First-principles data

gaseous ZnH(OSiMe3), name: hydrido(trimethylsiloxo)zinc by G0W0@ωB97X-D3(BJ)//ωB97X-D3(BJ) (remark: not checked against measurements) => vertical ionization energy from occupied level 2 (counted from the HOMO, degenerate levels as one) 11.8 eV, vertical ionization energy from occupied level 3 (counted from the HOMO, degenerate levels as one) 11.9 eV, vertical ionization energy from occupied level 4 (counted from the HOMO, degenerate levels as one) 12.0 eV, vertical ionization energy from occupied level 5 (counted from the HOMO, degenerate levels as one) 13.0 eV, vertical ionization energy from occupied level 6 (counted from the HOMO, degenerate levels as one) 13.4 eV, vertical ionization energy from occupied level 7 (counted from the HOMO, degenerate levels as one) 13.8 eV
gaseous Zn(CF3)2, name: bis(trifluoromethyl)zinc by G0W0@ωB97X-D3(BJ)//ωB97X-D3(BJ) (remark: not checked against measurements) => vertical ionization energy from occupied level 2 (counted from the HOMO, degenerate levels as one) 12.9 eV, vertical ionization energy from occupied level 3 (counted from the HOMO, degenerate levels as one) 15.2 eV, vertical ionization energy from occupied level 4 (counted from the HOMO, degenerate levels as one) 15.7 eV, vertical ionization energy from occupied level 5 (counted from the HOMO, degenerate levels as one) 16.8 eV, vertical ionization energy from occupied level 6 (counted from the HOMO, degenerate levels as one) 18.1 eV, vertical ionization energy from occupied level 7 (counted from the HOMO, degenerate levels as one) 18.8 eV
gaseous SnCl4(OH2), name: aquatetrachlorotin by G0W0@ωB97X-D3(BJ)//ωB97X-D3(BJ) (remark: not checked against measurements) => vertical ionization energy from occupied level 2 (counted from the HOMO, degenerate levels as one) 12.1 eV, vertical ionization energy from occupied level 3 (counted from the HOMO, degenerate levels as one) 12.3 eV, vertical ionization energy from occupied level 4 (counted from the HOMO, degenerate levels as one) 12.5 eV, vertical ionization energy from occupied level 5 (counted from the HOMO, degenerate levels as one) 13.0 eV, vertical ionization energy from occupied level 6 (counted from the HOMO, degenerate levels as one) 14.1 eV, vertical ionization energy from occupied level 7 (counted from the HOMO, degenerate levels as one) 14.2 eV
gaseous AlH2(NEt2), name: (diethylamido)dihydridoaluminium by G0W0@ωB97X-D3(BJ)//ωB97X-D3(BJ) (remark: not checked against measurements) => vertical ionization energy from occupied level 2 (counted from the HOMO, degenerate levels as one) 11.1 eV, vertical ionization energy from occupied level 3 (counted from the HOMO, degenerate levels as one) 11.3 eV, vertical ionization energy from occupied level 4 (counted from the HOMO, degenerate levels as one) 12.4 eV, vertical ionization energy from occupied level 5 (counted from the HOMO, degenerate levels as one) 12.6 eV, vertical ionization energy from occupied level 6 (counted from the HOMO, degenerate levels as one) 13.2 eV, vertical ionization energy from occupied level 7 (counted from the HOMO, degenerate levels as one) 13.9 eV
gaseous AlCl3, name: aluminium trichloride by G0W0@ωB97X-D3(BJ)//ωB97X-D3(BJ) (remark: not checked against measurements) => vertical ionization energy from occupied level 2 (counted from the HOMO, degenerate levels as one) 12.7 eV, vertical ionization energy from occupied level 3 (counted from the HOMO, degenerate levels as one) 13.3 eV, vertical ionization energy from occupied level 4 (counted from the HOMO, degenerate levels as one) 14.2 eV, vertical ionization energy from occupied level 5 (counted from the HOMO, degenerate levels as one) 16.0 eV, vertical ionization energy from occupied level 6 (counted from the HOMO, degenerate levels as one) 25.4 eV, vertical ionization energy from occupied level 7 (counted from the HOMO, degenerate levels as one) 25.9 eV
gaseous ZnMe(dmp), name: (3-dimethylaminopropyl)(methyl)zinc by G0W0@ωB97X-D3(BJ)//ωB97X-D3(BJ) (remark: not checked against measurements) => vertical ionization energy from occupied level 2 (counted from the HOMO, degenerate levels as one) 8.9 eV, vertical ionization energy from occupied level 3 (counted from the HOMO, degenerate levels as one) 10.8 eV, vertical ionization energy from occupied level 4 (counted from the HOMO, degenerate levels as one) 11.6 eV, vertical ionization energy from occupied level 5 (counted from the HOMO, degenerate levels as one) 11.9 eV, vertical ionization energy from occupied level 6 (counted from the HOMO, degenerate levels as one) 12.8 eV, vertical ionization energy from occupied level 7 (counted from the HOMO, degenerate levels as one) 13.1 eV
gaseous GaH(NMe2)2, name: bis(dimethylamido)hydridogallium by G0W0@ωB97X-D3(BJ)//ωB97X-D3(BJ) (remark: not checked against measurements) => vertical ionization energy from occupied level 2 (counted from the HOMO, degenerate levels as one) 8.8 eV, vertical ionization energy from occupied level 3 (counted from the HOMO, degenerate levels as one) 11.2 eV, vertical ionization energy from occupied level 4 (counted from the HOMO, degenerate levels as one) 11.3 eV, vertical ionization energy from occupied level 5 (counted from the HOMO, degenerate levels as one) 12.8 eV, vertical ionization energy from occupied level 6 (counted from the HOMO, degenerate levels as one) 13.1 eV, vertical ionization energy from occupied level 7 (counted from the HOMO, degenerate levels as one) 13.7 eV
gaseous Zn(allyl)2, name: bis(allyl)zinc by G0W0@ωB97X-D3(BJ)//ωB97X-D3(BJ) (remark: not checked against measurements) => vertical ionization energy from occupied level 2 (counted from the HOMO, degenerate levels as one) 9.1 eV, vertical ionization energy from occupied level 3 (counted from the HOMO, degenerate levels as one) 11.2 eV, vertical ionization energy from occupied level 4 (counted from the HOMO, degenerate levels as one) 12.2 eV, vertical ionization energy from occupied level 5 (counted from the HOMO, degenerate levels as one) 12.3 eV, vertical ionization energy from occupied level 6 (counted from the HOMO, degenerate levels as one) 12.4 eV, vertical ionization energy from occupied level 7 (counted from the HOMO, degenerate levels as one) 13.0 eV
gaseous SnCl2(PMe3), name: dichloro(trimethylphosphine)tin by G0W0@ωB97X-D3(BJ)//ωB97X-D3(BJ) (remark: not checked against measurements) => vertical ionization energy from occupied level 2 (counted from the HOMO, degenerate levels as one) 10.0 eV, vertical ionization energy from occupied level 3 (counted from the HOMO, degenerate levels as one) 10.4 eV, vertical ionization energy from occupied level 4 (counted from the HOMO, degenerate levels as one) 10.7 eV, vertical ionization energy from occupied level 5 (counted from the HOMO, degenerate levels as one) 11.1 eV, vertical ionization energy from occupied level 6 (counted from the HOMO, degenerate levels as one) 11.4 eV, vertical ionization energy from occupied level 7 (counted from the HOMO, degenerate levels as one) 11.7 eV
gaseous SnMe4, name: tetramethyltin by G0W0@ωB97X-D3(BJ)//ωB97X-D3(BJ) (remark: not checked against measurements) => vertical ionization energy from occupied level 2 (counted from the HOMO, degenerate levels as one) 13.8 eV, vertical ionization energy from occupied level 3 (counted from the HOMO, degenerate levels as one) 14.1 eV, vertical ionization energy from occupied level 4 (counted from the HOMO, degenerate levels as one) 14.9 eV, vertical ionization energy from occupied level 5 (counted from the HOMO, degenerate levels as one) 21.8 eV, vertical ionization energy from occupied level 6 (counted from the HOMO, degenerate levels as one) 22.5 eV